Calculations on Mo4Ir3Pt (space group Fmm2) with SevenNet-l3i5 (machine-learned potential) yield a formation enthalpy of -0.36 eV/atom.
With mBEEF, we obtain for HgGaAlSeTe3 (space group P1) a formation enthalpy of -0.48 eV/atom.
Calculations on Ti2N2O (space group I4/mmm) with DFT-LDA yield a formation enthalpy of -2.27 eV/atom.
Calculations on TaRh intermetallic (space group Pnma) with r²SCAN+SOC yield a formation enthalpy of -0.48 eV/atom.
With SCAN, we obtain for KBiW2O8 (potassium bismuth double tungstate) (space group I-4) (remark: doubtful: it includes the strain energy of another functional's geometry) a formation enthalpy of -2.12 eV/atom.
With r²SCAN+rVV10, we obtain for FeCo3Mn4 intermetallic (space group Im-3m) (remark: doubtful) a formation enthalpy of -0.08 eV/atom.
Calculations on CuAu2SbSe4 (space group I-4) with PET-OMat-S (machine-learned potential) yield a formation enthalpy of -0.06 eV/atom.
Calculations on the mercury rhodium nickel carbide HgRh2NiC (space group P4/mmm) with r²SCAN yield a formation enthalpy of 0.05 eV/atom.
With vdW-DF2, we obtain for the ruthenium iridium germanide RuIrGe2 (space group Pmc2_1) a formation enthalpy of -0.08 eV/atom.
Calculations on ordered ZnSe0.8Te0.2 (space group R3m) with HSE yield a formation enthalpy of -0.80 eV/atom.
With r²SCAN+D3(BJ), we obtain for ordered Cs0.5Rb0.5AgTe (space group P-3m1) a formation enthalpy of -0.76 eV/atom.
Calculations on Na2LiZr3Rh3Sn3 (space group Imm2) with GGA-PBEsol yield a formation enthalpy of -0.56 eV/atom.